{"formula": "bare (010) β-Ga2O3", "case": "F atom (in F5W; bonded to W, and to Ga of the surface; F-W 2.06 Å, F-surface Ga 1.90 Å) of reacted WF6 (split into F5W (on Ga and O) and F (on Ga)), adsorbed at a surface density of 0.73 × 10¹⁴ per cm²", "xc": "r2SCAN ΔSCF on r2SCAN+rVV10 geometries", "remark": "not checked against measurements; the surface is metastable, as it has a lower form; other products may be lower", "core-level F 1s binding-energy shift (relative to F bonded to W in gaseous WF6) [eV]": -2.05, "initial-state part of the F 1s shift (relative to F bonded to W in gaseous WF6) [eV]": -0.89, "final-state (screening) part of the F 1s shift (relative to F bonded to W in gaseous WF6) [eV]": -1.16}
{"formula": "hydroxylated α-Al2O3 (0001) facet with bridge-bonded OH at a surface concentration of 15.3/nm²", "case": "surface O atom (bonded to H and 2 Al, and to La of the adsorbate; donating 2 H bonds to O; 0.1 Å above the adsorbate-free surface's top heavy atom) beside intact adsorbed LaCp3, adsorbed at a surface density of 0.73 × 10¹⁴ per cm²", "xc": "r2SCAN ΔSCF on r2SCAN+rVV10 geometries", "remark": "its lab check passed, but had no case like this", "core-level O 1s binding energy (from the vacuum level of the adsorbate-free surface, calibrated to one measured line) [eV]": 535.52, "core-level O 1s binding-energy shift (relative to the substrate's own line) [eV]": 1.28, "initial-state part of the O 1s shift (relative to the substrate's own line) [eV]": 0.95, "final-state (screening) part of the O 1s shift (relative to the substrate's own line) [eV]": 0.33}
{"formula": "reconstructed, unterminated β-Si3N4(0001) slab", "case": "one impact of a neutral 50 eV Ar atom, at 55° polar incidence onto a 0 K slab, trajectory passing 0.82 Å from N 0.5 Å below the top and 1.53 Å from Si 1.9 Å below the top, depths measured from the host's highest atom, positive downward, negative above", "xc": "r2SCAN molecular dynamics", "remark": "one trajectory, not a mean", "gain in potential energy (at 25.9 fs) [eV]": 1.46, "gain in potential energy (at 30.2 fs) [eV]": 5.89, "gain in potential energy (at 42.1 fs) [eV]": 25.69, "gain in potential energy (at 43.4 fs) [eV]": 26.63, "gain in potential energy (at 56.7 fs) [eV]": 22.61, "gain in potential energy (at 87.2 fs) [eV]": 27.87}
{"formula": "vapor-phase conversion of RhCl3 into RhH(SH)Cl3 via H2S oxidative addition", "xc": "transition-state theory with Eckart tunneling on CCSD(T)//ωB97X-D3(BJ)", "remark": "the same calculation in ωB97M-V missed its lab check on rates; a ground state's spin is unsure; a large T1 diagnostic; needs a change of spin, so may be far slower; another path, which needs no crossing of spins, may set the rate; may be far slower at low pressure; its basis overbinds saddles with such heavy atoms, so the barrier is probably too low", "log10 of the rate constant in cm³ molecule⁻¹ s⁻¹ (100 °C, triplet path, high-pressure limit)": -14.4, "log10 of the rate constant in cm³ molecule⁻¹ s⁻¹ (200 °C, triplet path, high-pressure limit)": -14.1, "log10 of the rate constant in cm³ molecule⁻¹ s⁻¹ (300 °C, triplet path, high-pressure limit)": -13.8, "log10 of the rate constant in cm³ molecule⁻¹ s⁻¹ (400 °C, triplet path, high-pressure limit)": -13.6}
{"formula": "product complex of the gas-phase ligand exchange Ni(CH2CHCH2)Cp + SiCl(CH3)3 → NiCpCl + Si(CH2CHCH2)(CH3)3", "case": "singlet spin state", "xc": "r2SCAN-D4//ωB97X-D3(BJ)", "remark": "not checked against measurements", "enthalpy at 298 K relative to the separated reactants [kJ/mol]": 12.5}
{"formula": "bare monoclinic-phase HfO2 (001) substrate", "case": "F atom (bonded to S, and to Hf of the surface) of intact adsorbed SF6, adsorbed at a surface density of 0.95 × 10¹⁴ per cm²", "xc": "PBEsol ΔSCF on r2SCAN+rVV10 geometries", "remark": "its lab check passed, but had no case like this; the surface is metastable, as it has a lower form", "core-level F 1s binding energy (from the vacuum level of the adsorbate-free surface, calibrated to one measured line) [eV]": 694.14}
{"formula": "amorphous 1:1:2 indium-gallium-zinc oxide", "case": "O atom (neighbours Ga at 1.86 Å (which has 4 O), Zn at 2.07 Å (4 O), Zn at 2.19 Å (4 O), In at 2.20 Å (5 O); 2.89 Å from the defect) at an O vacancy (charge 0; the missing O was bonded to 1 In, 1 Ga and 2 Zn; nearest metals Zn at 1.8 Å, In at 1.9 Å, Zn at 1.9 Å, Ga at 2.5 Å and Zn at 3.4 Å)", "xc": "r²SCAN", "remark": "not checked against measurements; a learned potential made the glass; with the core hole its sign may differ", "initial-state O 1s binding-energy shift (relative to its element's mean in the defect-free film) [eV]": 0.96, "initial-state O 1s binding-energy shift (relative to the same atom without the defect) [eV]": 0.23}
{"formula": "AlN(10-10) slab with a single H adsorbed on every top-layer N and a single NH2 on every top-layer Al", "case": "band of the antisymmetric N-C stretch of CH3 bonded to N (the higher in wavenumber of 2 such; 2 modes per cell) at the reacting site after the step N-H* + Hf(NMe2)4 → N-Hf(NMe2)3* + HNMe2, cell area 0.9 nm²", "xc": "r2SCAN+rVV10", "remark": "noisy force constants; the product may have lower forms", "Cartesian force constant between the bond's two atoms (along the bond) [eV/Å²]": 20.4}
{"formula": "hexagonal La2O3", "case": "carbon substituting for oxygen (C_O), total spin moment of 1 μB in the +5 charge state and 0 μB in the +4 charge state, with a metastable structure in the +5 charge state", "xc": "r²SCAN", "remark": "it has rearranged away from the named sites; one charge is never the lowest (negative U); an unsure charge correction; one charge would lose its carrier to a band; the host itself traps this carrier about as well; this method missed its lab check", "transition level above valence band (+5/+4) [eV]": -0.02, "transition level below conduction band (+5/+4) [eV]": 4.24}
{"formula": "In-Ga-O in the amorphous phase (In:Ga at. ratio 1:2)", "case": "Ga atom (bonded to 5 O; 3.42 Å from the defect) at an O vacancy (charge 0; the missing O was bonded to 3 Ga; nearest metals Ga at 1.5 Å, In at 2.2 Å, Ga at 2.8 Å, Ga at 2.9 Å and Ga at 3.4 Å)", "xc": "HSE06 on r2SCAN geometries", "remark": "such values missed their lab check; a learned potential made the glass", "quadrupole coupling C_Q of ⁷¹Ga [MHz]": 17.9}
{"formula": "interstitial oxygen in amorphous indium gallium oxide (In:Ga = 1:1)", "case": "site whose q = 0 optimized structure is a peroxide, cation distances 2.00 Å (Ga) and 2.16 Å (In) for one O, 2.22, 2.34 and 2.53 Å (all In) for the other, n-type limit with EF at the CBM, ½O2 reservoir", "xc": "HSE06 (relaxed in HSE06)", "remark": "a learned potential made the glass; not checked against measurements, and a related check on crystals missed; one site in one model; includes a lasting rearrangement of the glass", "formation energy (charge -1) [eV]": 0.41, "formation energy (charge -2) [eV]": -1.41}
{"formula": "gaseous BBr3(NHMe2)", "case": "name: tribromo(dimethylamine)boron", "xc": "G0W0@ωB97X-D3(BJ)//ωB97X-D3(BJ)", "binding energy of occupied level 1 (counted from the highest, with levels of like energy grouped) [eV]": 9.5, "binding energy of occupied level 2 (counted from the highest, with levels of like energy grouped) [eV]": 9.9, "binding energy of occupied level 3 (counted from the highest, with levels of like energy grouped) [eV]": 10.6, "binding energy of occupied level 4 (counted from the highest, with levels of like energy grouped) [eV]": 10.7, "binding energy of occupied level 5 (counted from the highest, with levels of like energy grouped) [eV]": 12.6, "binding energy of occupied level 6 (counted from the highest, with levels of like energy grouped) [eV]": 13.6}
{"formula": "gas-phase dissociation Te(NEtMe)2 → Te(NEtMe) + NEtMe", "xc": "PBE0-D3(BJ)//ωB97X-D3(BJ)", "remark": "not checked against measurements", "bond dissociation energy at 0 K [eV]": 1.62}
{"formula": "NH3 adsorbed on Ru(10-15) precovered with 2.4 Me-amd per nm²", "case": "1.69 nm² cell, Me-amd: N,N'-dimethylacetamidinate", "xc": "rev-vdW-DF2", "net Bader charge on the adsorbate [e]": 0.10, "work function change on adsorption [eV]": -0.12, "highest harmonic wavenumber of the adsorbate [cm-1]": 3414}
{"formula": "gas-phase dissociative ionization e⁻ + PMe2(NHtBu) → PMe2 + NHtBu⁺ (rearranged) + 2 e⁻", "xc": "CCSD(T)//ωB97X-D3(BJ)", "remark": "not checked against measurements", "thermochemical threshold energy at 0 K [eV]": 8.30}
{"formula": "Hf dissolved interstitially in amorphous silicon nitride SiN:H with 20% H", "case": "q = +2, EF = Eg/2 above the VBM, average of the lowest-energy sites of all cells", "xc": "DD-PBE0 on r2SCAN geometries", "remark": "not checked against measurements; the glass is a bond-switching model", "solution energy (against a free Hf atom) [eV]": -5.65}
{"formula": "MgO", "case": "complex of lithium substituting for magnesium and nitrogen substituting for oxygen (Li_Mg–N_O), charge 0, spin 1, about C2v symmetry, nucleus: Mg with 5 O at 2.00 to 2.09 Å and 1 N at 2.25 Å, 2.25 Å from the atom with the most spin", "xc": "HSE06", "remark": "the isotropic part lacks core polarization", "principal ²⁵Mg hyperfine value (smallest in size) [MHz]": -0.96, "principal ²⁵Mg hyperfine value (middle in size) [MHz]": 1.48, "principal ²⁵Mg hyperfine value (largest in size) [MHz]": 1.49}
{"formula": "BN", "sg": "F-43m", "case": "Be on B's site next to C on N's site, charge -1, C3v symmetry", "xc": "PBEsol at r2SCAN's lattice", "mean distance from C to 3 B neighbours (for the defect's C) [Å]": 1.543, "mean distance from Be to 3 N neighbours (for the defect's Be) [Å]": 1.628}
{"formula": "In-Zn-O in the amorphous phase (In:Zn at. ratio 1:3)", "case": "In atom (bonded to 5 O at 2.06 to 2.25 Å), defect-free quenched configuration #7", "xc": "r²SCAN", "remark": "such values missed their lab check, which had only other elements; a learned potential made the glass; the sign means little, as η is near 1", "quadrupole coupling C_Q of ¹¹⁵In [MHz]": -106, "field-gradient asymmetry η": 0.97}
{"formula": "TiSi2", "sg": "Cmcm", "case": "germanium diffusion by exchange with a vacancy, substituting for Si, with an Si vacancy partner, cell setting a < c < b", "xc": "RPBE on r2SCAN geometries", "remark": "not checked against measurements; activation energies built on it missed their lab check", "migration barrier (within the (010) plane) [eV]": 0.93, "upper bound on the migration barrier (in all three dimensions) [eV]": 1.91, "top of the highest hop in which the guest moves (above the lowest guest-vacancy pair) [eV]": 0.69}
{"formula": "bare Si(100), with buckled dimers (p(2×2))", "case": "one impact of a neutral 25 eV F atom, incident along the normal, on a line that passes 1.79 Å from Si at the top and 0.84 Å from Si 1.4 Å below the top, slab at 0 K, at the moment of the greatest force on the projectile", "xc": "r2SCAN molecular dynamics", "remark": "one trajectory, not a mean", "force on the projectile [eV/Å]": 42.1, "distance from the projectile to the nearest Si atom [Å]": 1.22, "depth of the projectile (below the host's highest atom, negative above it) [Å]": 0.77, "kinetic energy of the projectile [eV]": 16.98}
{"formula": "PtAl2", "sg": "Fm-3m", "case": "W migration by the vacancy mechanism, on Al's site, paired with a vacancy of Al, rich limits set by the pure elements or spontaneous vacancies, ignoring other compounds", "xc": "r²SCAN", "remark": "this method missed its lab check; diffusion in real samples may be far faster", "activation energy of diffusion with equilibrium vacancies (Pt-rich) [eV]": 2.69, "activation energy of diffusion with equilibrium vacancies (Al-rich) [eV]": 4.14}
{"formula": "Ca/Zr co-substituted wurtzite GaN with cation-site fractions of 16.7% Ca and 16.7% Zr", "case": "(0001) film, -2% biaxial strain, one Ga32Ca8Zr8N48 SQS", "xc": "PBEsol", "remark": "not checked against measurements", "longitudinal sound speed along c at open circuit [km/s]": 6.82}
{"formula": "rock-salt TaC", "sg": "Fm-3m", "case": "helium interstitial (He_i), in the most stable geometry along its diffusion pathway", "xc": "RPBE", "remark": "not checked against measurements", "relaxation volume [Å³]": 6.2}
{"formula": "MoSi2", "sg": "I4/mmm", "case": "iridium interstitial (Ir_i)", "xc": "optB86b-vdW on r2SCAN geometries", "remark": "not checked against measurements; may not be converged with the cell's size", "solution energy (against bulk Ir) [eV]": 4.09}
{"formula": "OsAl", "sg": "Pm-3m", "case": "Y migration by the vacancy mechanism, on Al's site, paired with a vacancy of Al", "xc": "PBEsol on r2SCAN geometries", "remark": "not checked against measurements; an upper bound; activation energies built on it missed their lab check", "migration barrier (in all three dimensions) [eV]": 4.33, "top of the highest hop in which the guest moves (above the lowest guest-vacancy pair) [eV]": 3.26}
{"formula": "amorphous 3:1:1 indium-gallium-zinc oxide", "case": "O atom (neighbours Ga at 1.82 Å (which has 4 O), In at 2.11 Å (6 O), In at 2.19 Å (5 O)), defect-free quenched configuration #7", "xc": "r²SCAN", "remark": "not checked against measurements; a learned potential made the glass", "initial-state O 1s binding-energy shift (relative to its element's mean in the defect-free film) [eV]": 0.53}
{"formula": "bixbyite Sc2O3", "case": "complex of magnesium substituting for scandium and a missing oxygen atom (Mg_Sc–v_O), charge +1, on the Sc site with 6 O at 2.08 to 2.16 Å, atom: Sc with 5 O at 1.97 to 2.10 Å, 2.3 Å from the defect", "xc": "HSE06 ΔSCF on r2SCAN geometries", "remark": "such values missed their lab check, which had only other elements", "core-level Sc 2p binding-energy shift (relative to the same site in the perfect crystal) [eV]": 0.20, "core-level Sc 2p binding-energy shift (relative to the mean over Sc's sites in the perfect crystal) [eV]": 0.29}
{"formula": "α-cristobalite SiO2(101) surface with 4.9 single silanol groups per nm²", "case": "band of the O-H stretch of hydrogen-bonded OH bonded to Si (one mode per cell) at the reacting site after the step Zr-O-H* + HfCl4 → Zr-O-HfCl3* + HCl (earlier: ZrCl4 binds at O-H and loses Cl as HCl, then H2O replaces the grafted group's Cl with OH, releasing HCl (three times)), cell area 1.6 nm²", "xc": "r2SCAN+rVV10", "remark": "such values missed their lab check in r2SCAN+rVV10; the product may have lower forms; rough for a hydrogen-bonded group", "anharmonic wavenumber (Morse estimate) [cm-1]": 3315}
{"formula": "NiSi2", "sg": "Fm-3m", "case": "platinum substituting for nickel (Pt_Ni)", "xc": "r²SCAN", "remark": "not checked against measurements", "solution energy (against bulk Pt and bulk Ni) [eV]": 0.06}
{"formula": "amorphous InGaZnO4", "case": "reaction In-O + H2S → In-SH + H-O of one molecule with one In-O bond, at one 2.09 Å bond picked for a low transition state, with the attacked In bonded to 5 O, and the leaving O to 1 Zn and 2 In at angles of 93° and 132° to the bond, with the molecule beside it, before it reacts", "xc": "r2SCAN+rVV10", "remark": "a learned potential made the glass; other bonds change too", "distance from the attacked In to the leaving O [Å]": 3.64, "distance from the attacked In to the molecule's S [Å]": 2.64, "distance from the molecule's S to the transferred H [Å]": 1.34, "distance from the leaving O to the transferred H [Å]": 2.02}
{"formula": "interfacial Ti in the Cu(111)/TaN(111) coincidence cell (rocksalt TaN terminated by Ta)", "case": "solute at the most open of the Cu sites, 0.72 nm² of interface per solute, matching 13:9 surface unit cells, rotated 13.9°, TaN at -2.3% and -2.3% strain", "xc": "r²SCAN", "remark": "not checked against measurements; an idealized interface, with no sites tried inside the TaN; the partner has distorted", "segregation energy from a substitutional site in bulk Cu (negative if bound) [eV]": -0.39}